At the r²SCAN level, the (20-1) surface of Bi10O12(SeO4)3 (C2) (ending in O over O and BiSe and, on the other side, ending in Bi over 4 O) shows a mean surface energy of 0.68 J/m² and a mean tensile surface stress averaged over directions of -0.4 N/m.
At the r²SCAN level, the (001) surface of UGeS (P4/nmm) (ending in S over U) shows a surface energy of 0.55 J/m².
According to r2SCAN+U, the VNbO4 (010) surface (#12) (top layer VNbO4, then VNbO4) has a filled surface states above valence top of 0.14 eV and a tensile surface stress averaged over directions of 2.2 N/m.
At the r2SCAN with HSE06 band edges level, Si replacing Ga in Ga2CuAsSe2 (#119) (under the most favorable growth conditions for the defect) shows a formation energy with Fermi level in mid gap of 0.51 eV.
At the r²SCAN level, a neutral vacant La site in monoclinic TaLaO4 (lanthanum chemical potential at its upper limit) shows a unrelaxed formation energy of 16.04 eV and a change of net moment of 1 μB.
According to r2SCAN with HSE06 band edges, Te vacancy in marcasite-type RuTe2 (Pnnm) (in the growth that favours it most) (remark: further charges may be stable) has a formation energy with Fermi level in mid gap of 3.01 eV.
At the HSE06 level, In_i migration in AlN (#186) (wurtzite, q=+1) (remark: r2SCAN's barrier changed by +0.47 eV from the smaller supercell to the larger, so it may not be converged in the cell's size) shows a migration barrier (within the (0 0 1) plane) of 0.57 eV.
According to r2SCAN+rVV10 with HSE06 band edges, BN (P63/mmc) (remark: The perfect crystal gains by a distortion that a defect or a carrier set off in another calculation, so it is probably unstable at 0 K, and these numbers are for the undistorted form) has a p type limit above valence band of -2.47 eV.
According to r2SCAN with HSE06 band edges, La vacancy in RbLaW2O8 (C2/m) (remark: further charges may be stable) has a transition level above valence band (+3/+1) of 0.67 eV, a transition level below conduction band (+3/+1) of 4.53 eV, a transition level above valence band (+1/-2) of 1.69 eV, a transition level below conduction band (+1/-2) of 3.51 eV, a transition level above valence band (-2/-3) of 1.72 eV and a transition level below conduction band (-2/-3) of 3.48 eV.
At the HSE06 level, the (110) surface of Zn2GeSiP4 (I-4) (ending in ZnSiP2 over ZnGeP2, from the bulk band edges) shows an ionization potential of 5.85 eV.
At the r²SCAN level, the (010) surface of NaAuS4O14 (P21/c) (ending in O over O, S and 2 O, from the bulk band edges) shows an ionization potential of 9.30 eV.
At the r2SCAN with HSE06 band edges level, Ba replacing K in NaKS (#62) (under the most favorable growth conditions for the defect) (remark: further charges may be stable) shows a formation energy with Fermi level in mid gap of -0.42 eV.
At the DD-RSH-CAM level, interstitial H in RhTb7I12 (#148) (remark: 4f levels left out) shows a transition level above valence band (+1/0) of 0.14 eV and a transition level below conduction band (+1/0) of 0.31 eV.
At the r²SCAN level, the wurtzite ZnS (11-20) surface (#186) (top layer ZnS, then ZnS) shows an outer atoms move out from slab middle (Zn) of -0.43 Å and an outer atoms move out from slab middle (S) of 0.12 Å.
According to r2SCAN with HSE06 band edges, F replacing S in BeCd3S4 (#121) (under the most favorable growth conditions for the defect) (remark: further charges may be stable) has a formation energy with Fermi level in mid gap of 1.21 eV.
According to HSE06, Sc replacing Si in sinoite (Si2ON2) (remark: further charges may be stable) has a transition level above valence band (0/-1) of 0.82 eV and a transition level below conduction band (0/-1) of 5.77 eV.
At the DD-RSH-CAM level, Ca on Ba's site in Ba2CaTeO6 (Fm-3m) shows a transition level above valence band (+2/+1) of 1.16 eV, a transition level below conduction band (+2/+1) of 5.73 eV, a transition level above valence band (+1/0) of 1.37 eV, a transition level below conduction band (+1/0) of 5.52 eV, a transition level above valence band (0/-2) of 5.93 eV and a transition level below conduction band (0/-2) of 0.96 eV.
According to r²SCAN, a pair made of Ge replacing Si and a vacant N site in beta-Si3N4 has a transition level above valence band (+3/+1) of -0.47 eV, a transition level above valence band (+1/0) of 1.95 eV, a transition level above valence band (0/-1) of 2.41 eV, a transition level above valence band (-1/-2) of 4.04 eV and a transition level above valence band (-2/-3) of 4.09 eV.
According to RPA+ on HSE06's orbitals, Zr-vacancy-assisted migration of Zr-site Ga in ZrO2 (monoclinic, q=-5) (remark: The guest and the vacancy have formal charges of one sign, so they may repel, and be kept together only by the definition; this method missed its lab check) has a migration barrier (along [0 1 0]) of 2.58 eV.
According to r2SCAN+rVV10, a neutral vacant Ti site in 1T-TiS2 (titanium chemical potential at its upper limit) has a change of net moment of 0.0 μB.
At the r2SCAN+U level, the brownmillerite GaFeCa2O5 (100) surface (top layer 2 O, then O) shows an outer atoms move out from slab middle (O) of -0.18 Å.
At the r2SCAN+rVV10 level, the (211) surface of Ba4Bi3 (I-43d) (ending in half a plane of Ba over Ba and Bi) shows a mean surface energy of 0.62 J/m² and a mean tensile surface stress averaged over directions of 0.3 N/m.
According to r2SCAN with HSE06 band edges, Co replacing Ga in GaInZnO4 (#160) (under the most favorable growth conditions for the defect) has a formation energy with Fermi level in mid gap of 0.84 eV.
At the r²SCAN level, the SnPdU (0001) surface (#194) (top layer PdSn, then U and, on the other side, top layer U, then PdSn) shows a mean surface energy of 1.29 J/m² and a mean tensile surface stress averaged over directions of 1.6 N/m.
At the r²SCAN level, the (001) surface of In2AlP3 (I-4m2) (ending in half a plane of In over P and In and, on the other side, ending in half a plane of In over P and Al) shows a mean surface energy of 1.18 J/m², a filled surface states above valence top of 0.25 eV, an empty surface states below conduction bottom of 0.68 eV and a mean tensile surface stress averaged over directions of 1.6 N/m.
At the r²SCAN level, the β-Sn2P2O7 (010) surface (top layer half a layer of O, then Sn) shows a filled surface states above valence top of 0.22 eV and a tensile surface stress averaged over directions of 0.7 N/m.
According to r2SCAN+rVV10, InBiS3 (#40) has an exfoliation energy of 14.9 meV/Å², an exfoliation energy of 39 meV/atom and an exfoliation energy from a better stacking of 16.9 meV/Å².
According to r2SCAN with HSE06 band edges, Si on N's site in rock-salt YN (Fm-3m) (remark: further charges may be stable) has a transition level above valence band (0/-1) of 1.09 eV and a transition level below conduction band (0/-1) of 0.00 eV.
According to r2SCAN+rVV10 with HSE06 band edges, Se replacing Cl in C14H14Cl2N4Zn (#4) (2a position with (x, y, z) = (0.39, 0.02, 0.13)) has a transition level above valence band (+1/0) of 0.76 eV, a transition level below conduction band (+1/0) of 4.52 eV, a transition level above valence band (0/-1) of 2.81 eV and a transition level below conduction band (0/-1) of 2.47 eV.
According to r²SCAN, a neutral Y vacancy in Y6C3Te2 (C2/m) (site 4i at 0.27 0 0.82, Y-rich) has a unrelaxed formation energy of 4.71 eV and a change of net moment of -0.4 μB.
At the r2SCAN+rVV10 with HSE06 band edges level, a vacant Te site in GaAgTeSe (#9) shows a transition level above valence band (+2/0) of 0.17 eV, a transition level below conduction band (+2/0) of 1.13 eV, a transition level above valence band (0/-1) of 0.84 eV, a transition level below conduction band (0/-1) of 0.45 eV, a transition level above valence band (-1/-2) of 1.02 eV and a transition level below conduction band (-1/-2) of 0.27 eV.
According to r²SCAN, Pt_i migration in YF3 (#62) (orthorhombic, q=+2) has a migration barrier (along [0 1 0]) of 1.61 eV and a upper bound on the migration barrier (in all three dimensions) of 2.13 eV.